Computed values

- Sc2IrPt3Si4 (P-4m2): DFT-r2SCAN absorption of a small sphere in water (400 to 700 nm) 14 μm²/μm³, absorption of a small sphere in water (700 to 1350 nm) 6.5 μm²/μm³
- FeCr(PO$_{4}$)$_{2}$ (R3, rhombohedral): DFT-HSE06 computed band gap 3.57 eV
- MgGaTe$_{3}$ (P2$_{1}$/m, monoclinic): r²SCAN+rVV10 reflectance (450 nm) 26 %, reflectance (550 nm) 32 %, reflectance (633 nm) 41 %, reflectance (650 nm) 42 %
- La$_{3}$MnN$_{5}$ (I4/mcm, tetragonal): DFT-r2SCAN log moment slope with log volume 0.73, hydrostatic bulk modulus 140 GPa
- Zr$_{2}$V$_{4}$Sn$_{3}$C$_{3}$ (C2/c, monoclinic): DFT-r2SCAN energy of formation -0.52 eV/atom
- CaMg$_{2}$Ag (P4/nmm, tetragonal): DFT-r2SCAN permittivity at 633 nm (ε1) -17, permittivity at 633 nm (ε2) 9.5
- ZrVTe$_{4}$ (P2/m, monoclinic): r²SCAN+rVV10 states at Fermi level with spin-orbit coupling 0.36 per eV per atom
- PdAu$_{2}$F$_{8}$ (C2/m, monoclinic): r²SCAN+rVV10 electron mass within layers 0.52 m_e, electron density of states mass 5.8 m_e, effective density of conduction states at 300 K 3.5e+20 per cm³, distance to the next conduction band of its spin 0.76 eV, hole mass 1.7 m_e, hole mass within layers 1.2 m_e
- Rb$_{4}$NaCuO$_{2}$Se (P4/mmm, tetragonal): r²SCAN+rVV10 energy above hull 47 meV/atom, cohesive energy 3.07 eV/atom, density 3.49 g/cm³
- δ-Cu$_{7}$In$_{3}$: DFT-r2SCAN mean Bader basin volume (Cu) 13.1 Å³, mean Bader basin volume (In) 17.5 Å³
- Ba3CaNi (Pm-3m): DFT-r2SCAN colour CIELAB (L*) 80, colour CIELAB (a*) 0.00, colour CIELAB (b*) 2, colour CIELAB (C*) 2
- FeSn$_{2}$F$_{6}$ (P$\bar{1}$, triclinic): r²SCAN+U+rVV10 elastic constant (C11) 31.2 GPa, elastic constant (C12) 11.4 GPa, elastic constant (C13) 14.0 GPa, elastic constant (C22) 84.3 GPa, elastic constant (C23) 36.7 GPa, elastic constant (C33) 76.2 GPa
- CaLaZnSi$_{3}$ (Fmmm, orthorhombic): DFT-r2SCAN resistivity times mean free path along worst axis 34.7 ×10⁻¹⁶ Ω m²
- CsNdS$_{4}$ (P4/nbm, tetragonal): r²SCAN+rVV10 hole mass (in the ab plane) 0.34 m_e
- AgCrF$_{5}$ (C2/m, monoclinic): r²SCAN+U shifted to the HSE06 gap refractive index at long wavelengths 1.81, electronic permittivity 3.28, refractive index at 589 nm 2.17, birefringence at long wavelengths 0.524, birefringence at 589 nm 1.203, onset of direct absorption at 1 per μm 2.37 eV
- Zr$_{3}$Ni$_{4}$Ge$_{2}$Si$_{2}$ (Immm, orthorhombic): DFT-r2SCAN states at the Fermi level per eV per atom of its element (Zr 4d) 0.20, states at the Fermi level per eV per atom of its element (Ni 3d) 0.24, states at the Fermi level per eV per atom of its element (Ge 4s) 0.004, states at the Fermi level per eV per atom of its element (Ge 4p) 0.041, states at the Fermi level per eV per atom of its element (Si 3p) 0.16
- Fe$_{3}$IBr$_{7}$ (P1, triclinic): r²SCAN+U+rVV10 electron mass within layers 6.9 m_e, electron density of states mass 9.7 m_e, effective density of conduction states at 300 K 7.6e+20 per cm³, distance to the next conduction band of its spin 0.05 eV, hole mass 2.1 m_e, hole mass within layers 1.5 m_e
- BaSnOS (Pbcm, orthorhombic): r²SCAN+rVV10 field gradient Vzz (O) 5.80 ×10²¹ V/m², field gradient's asymmetry (O) 0.73, quadrupole coupling size (O) 3.59 MHz, highest NQR line (O) 0.994 MHz, field gradient Vzz (S) 8.75 ×10²¹ V/m², field gradient's asymmetry (S) 0.02
- TlFeScCl$_{6}$ (C2, monoclinic): r²SCAN+U+rVV10 mean Bader charge (Tl) 0.80 e, mean Bader charge (Fe) 1.38 e, mean Bader charge (Sc) 2.02 e, mean Bader charge (Cl) -0.70 e
- C$_{12}$H$_{10}$Cl$_{2}$NNaO$_{5}$ (P$\bar{1}$, triclinic): r²SCAN+rVV10 shifted to the HSE06 gap refractive index at long wavelengths 1.83, electronic permittivity 3.36, refractive index at 589 nm 1.93, birefringence at long wavelengths 0.546, birefringence at 589 nm 0.703, onset of direct absorption at 1 per μm 3.09 eV
- LaScNi2Al4 (Amm2): DFT-r2SCAN electrons per atom (filled shells, La 5d) 2.5, band centre from the Fermi level (filled shells, La 5d) -2.38 eV, electrons per atom (filled shells, La 4f) 0.2, band centre from the Fermi level (filled shells, La 4f) -1.73 eV, electrons per atom (filled shells, Sc 3d) 1.7, band centre from the Fermi level (filled shells, Sc 3d) -1.69 eV
- Rb$_{3}$NbBr$_{8}$ (P6$_{3}$mc, hexagonal): r²SCAN+rVV10 mean Bader basin volume (Rb) 29.4 Å³, mean Bader basin volume (Nb) 12.2 Å³, mean Bader basin volume (Br) 38.6 Å³
- Ti$_{3}$NbPd$_{2}$ (P4/mmm, tetragonal): DFT-r2SCAN states at the Fermi level per eV per atom of its element (Ti 3d) 1.46, states at the Fermi level per eV per atom of its element (Nb 4d) 0.94, states at the Fermi level per eV per atom of its element (Pd 4d) 0.34
- Zn$_{2}$GaCr$_{3}$Se$_{8}$ (R$\bar{3}$m, rhombohedral): DFT-r2SCAN shear modulus 37.4 GPa, Young's modulus 96.4 GPa, Poisson ratio 0.29, density 5.55 g/cm³, hydrostatic bulk modulus 76.3 GPa, universal anisotropy index 0.41